DFT results

Sc2PAs [R-3m], (11-20) surface, 9.4 Å film by SCAN+rVV10 (remark: doubtful: it includes the strain energy of another functional's geometry) => γ_surf 1.75 J/m2
Ni2AgCuIn8 [P422, No. 89] by r²SCAN+rVV10 => average volume per atom 19.3 Å3/atom
Sr2HgGe(110) surface [Fm-3m, No. 225], 5.5-Å-thick slab by HSE06 => calculated band gap Eg 0.20 eV
rhombohedral Ba2BiTaO6, C on the O site, 1/18 substitution by r²SCAN+rVV10 => ΔE_sub 7.96 eV